Computed values

TiSnS2Se2 [P2/m] (-1% biaxial strain in the (100) plane) was studied in optB88-vdW, where its calculated band gap Eg equals 0.00 eV.
Within DFT (PBEsol), Pb4SnSe5 [I4/mmm] (+1.6% biaxial strain in the (001) plane, other dimensions held) is found to have a calculated band gap Eg of 0.00 eV.